{"compound": "Sn2Cd2SbP3", "space_group": "C2, no. 5", "system": "(2 0 -1) slab", "method": "r2SCAN+rVV10", "remark": "may be polar", "surface energy [J/m²]": 0.78}